Computed values

The reaction OH* + H2O2 → OOH* + H2O (surface group's replacement) on hydroxylated HfO₂(1̄11) of the monoclinic phase, with 2.3 terminal and 2.3 bridging OH groups per nm² (1.31 nm² cell) was studied in HSE06-D3(BJ)//r2SCAN+rVV10 (remark: the reference surface relaxed to a lower form; the surface rearranged as it relaxed), where its calculated band gap of the thin slab before the reaction step (surface states included) equals 5.86 eV, its highest occupied level of the slab relative to the vacuum level before the reaction equals -7.53 eV, its lowest unoccupied orbital energy of the unreacted slab on the vacuum scale equals -1.67 eV, its calculated E_gap (thin slab, incl. surface states, after reaction, any gas product removed) equals 5.79 eV, its ε_HOMO of the product slab relative to the vacuum level after removal of any volatile product equals -7.40 eV and its slab ε_LUMO referenced to the vacuum level (after the step, any evolved gas removed) equals -1.62 eV.
F interstitial at the As core of the perfect 60° dislocation in gallium arsenide GaAs [F4̄3m] (Burgers vector 1/2⟨110⟩, line along ⟨110⟩, glide plane (111), core structure: glide set, with a 5/7 ring and a single period, one defect per 16.0 Å of line) was studied in dielectric-dependent r2SCAN hybrid on r2SCAN geometries (remark: the same calculation in r2SCAN missed its lab check in Si; includes the potential of a charged line, which depends on the cell), where its binding energy to the dislocation (positive = attractive) for a mid-gap Fermi level, charge state +1 at the core and -1 in the bulk equals 0.76 eV.
Within optB88-vdW on rev-vdW-DF2 geometries, an ordered monolayer of the carboxylic acid C8H8O2 (R-COOH → RCOO* + H*, R = benzyl, H* on a surface anion) on pristine (0001) face of the α polymorph of Al₂O₃ (remark: not checked against measurements; a small difference, which magnifies errors; at one density or more, includes a rearrangement of the surface) is found to have a grafting energy per additional molecule between grafting densities of 3.41 and 5.11 nm⁻² (negative = favourable) of -2.7 eV.
Within LC-ωPBE-D3(BJ)/SMD//B3LYP-D4, the aqueous reaction HBr + Zn(OH)(SH)(H2O)2 → H2S + ZnBr(OH)(H2O)2 (undissociated molecules at 1 mol/L in pure water, no explicit solvent) (remark: checked against only a few measurements) is found to have a change in Gibbs energy on reaction at 25 °C of -69.6 kJ mol⁻¹.
Within PBEsol, (In, Ta) co-doped anatase TiO₂ (1 In_Ti + 1 Ta_Ti in 16 f.u.) (lowest arrangement found, stress-free, space group Pm, the ideal anatase cell's axes a ≤ b, single domain at 0 K and fixed strain) (remark: the same calculation in r2SCAN+rVV10 missed its lab check; functionals disagree on whether it's polar; the cell is polar, so this may be a frozen ferroelectric's response) is found to have a large-signal permittivity along b over ±1 MV/cm of 69.5, a P(1 MV/cm) − P(0) along b of 6.07 μC cm⁻² and a b-axis energy storage density (ESD) at 1 MV/cm of 2.91 J/cm³.
Within HSE06-D3(BJ)//r2SCAN+rVV10, the ligand transfer F* + Al(CH3)3 → CH3* + AlF(CH3)2, which hands CH3 to a top Al atom (originally bonded to 6 F; already with 1 CH3 in place of as many F) on α-AlF3(01-12) at its sixfold site (1.92 nm² cell) (remark: not checked against measurements; the ligand ends on another atom) is found to have a reaction energy from the separated reactants to the separated products of 0.76 eV.
SiH₂I₂ on Co/Si-terminated CoSi(100) with 3.4 preadsorbed CH₂CHCH₂ per nm² (1.17 nm² cell) was studied in r2SCAN+rVV10//rev-vdW-DF2 (remark: the same calculation in rev-vdW-DF2 missed its lab check on clean surfaces; the layer rearranges into a higher form than its reference, and a lower one may exist; it may split as it lands; the slab's lower magnetic state isn't used), where its Ead (negative = bound) equals -1.82 eV.
Within rev-vdW-DF2, an ordered monolayer of the sulfonic acid C12H26O3S (R-SO3H → RSO3* + ½ H2, R = dodecyl) on bare Ta(110) surface (3.72 molecules per nm², 2 per cell) (remark: this kind of calculation missed its lab check; such changes were mostly too negative) is found to have a ΔWF upon coating of -2.74 eV.
N replacing O near the interface of an amorphous HfO₂ layer on amorphous InGaZn₄O₇ (1.7 Å into the amorphous HfO2 from interface 2, at a site bonded to 3 Hf) was studied in HISS (remark: one site in one model; one charge is only metastable; includes a wider rearrangement of the stack; not converged with the cell's size; the same calculation in HSE06 missed its lab check), where its Fermi level above the amorphous InGaZn₄O₇ VBM at which charge states +4 and +3 have equal formation energy equals 3.78 eV.
Within HSE06 on r2SCAN+rVV10 geometries, perovskite CaTiO3 with 2 Ba for Ca and 2 Zr for Ti in 8 formula units (one quasi-random cell, stress-free) (remark: not checked against measurements; the perovskite cell's tilts and polarity may come from its cation order) is found to have a formation energy relative to 0.75 perovskite CaTiO₃ + 0.25 perovskite BaZrO₃ of 195.2 meV per formula unit.
A nitrogen-for-oxygen substitution adjacent to the oxygen vacancy in α-BeO (in the lowest form on its migration path) was studied in HSE06 (remark: a rival form or path lies close; not checked against measurements), where its lowest eigenvalue of the elastic dipole tensor in charge state -1, with the Fermi level at the VBM (positive for lattice expansion) equals -3.1 eV, its elastic dipole P_mid (intermediate eigenvalue, positive for outward expansion of the crystal), charge -1, EF = VBM equals 3.5 eV and its elastic dipole tensor, max. principal value (q = -1, EF at VBM, > 0 for expansion) equals 4.2 eV.
An In atom (bonded to 6 O; 3.97 Å from the defect) at an O vacancy with one H 3.7 Å away (charge -1; as H on metal; the missing O was bonded to 1 In and 2 Ga; the metals nearest to the vacant site are In at 1.5 Å, In at 2.0 Å, In at 2.4 Å, In at 3.3 Å and Ga at 3.3 Å) in amorphous In-Ga oxide (In:Ga = 1:1) was studied in r2SCAN (remark: such values missed their lab check, which had only other elements; a learned potential made the glass; it may ionize in a larger cell; metals trap two of the electrons, and in HSE06 such forms are almost never as stable as charge +1), where its ¹¹⁵In NQCC (C_Q) equals 211 MHz and its quadrupole asymmetry parameter η equals 0.64.
Within transition-state theory on ωB97M-V//r2SCAN+rVV10 with a CCSD(T) cluster correction, the reaction O-Sb(OEt)2* + H2S → O-Sb(OEt)(SH)* + EtOH (co-reactant's ligand exchange; following O-H* + Sb(OEt)3 → O-Sb(OEt)2* + EtOH; the grafted Sb is bonded to one O of the surface) on silanol-terminated SiO₂(101) in the α-cristobalite structure, αOH = 4.9 OH/nm² (single silanols only) (1.63 nm² cell) (remark: r2SCAN+rVV10 missed its lab check on barriers) is found to have a log₁₀ of the rate of crossing the barrier from the gas, per free site, in s⁻¹, at p = 1 Torr and T = 100 °C of -1.3, a log₁₀ of the rate of crossing the barrier from the gas, per free site, in s⁻¹, at p = 1 Torr and T = 200 °C of -0.7, a log₁₀ of the rate of crossing the barrier from the gas, per free site, in s⁻¹, at p = 1 Torr and T = 300 °C of -0.3, a log₁₀ of the rate of crossing the barrier from the gas, per free site, in s⁻¹, at p = 1 Torr and T = 400 °C of 0.0, a log10 of the rate constant in s⁻¹ from the adsorbed state at 100 °C of 3.9 and a log10 of the rate constant in s⁻¹ from the adsorbed state at 200 °C of 5.5.
Within r2SCAN, RuSi [Pm-3m] (in shear on (112) along [-1-11], other stresses relaxed) is found to have a lowest phonon frequency at 10.5% shear strain (small-supercell wavevectors, translational modes excluded, negative if imaginary) of 2.86 THz and a lowest phonon frequency at 14% shear strain (small-supercell wavevectors, translational modes excluded, negative if imaginary) of 2.08 THz.
an interstitial Sn atom in a-SiC:H with 42% H (charge +1, Fermi level at mid-gap, mean over cells' lowest sites) was studied in DD-PBE0 on r2SCAN geometries (remark: not checked against measurements; the glass is a bond-switching model), where its solution energy relative to an isolated Sn atom equals 0.17 eV.
Within r2SCAN+rVV10 on rev-vdW-DF2 geometries, an ordered monolayer of the phosphonic acid C18H39O3P (R-PO(OH)2 → RPO3* + H2, R = octadecyl) on bare Ag(111) surface (remark: not checked against measurements; a small difference, which magnifies errors) is found to have a grafting energy per additional molecule between grafting densities of 3.47 and 3.97 nm⁻² (negative = favourable) of -0.4 eV and a grafting energy per additional molecule between grafting densities of 3.97 and 4.63 nm⁻² (negative = favourable) of -1.3 eV.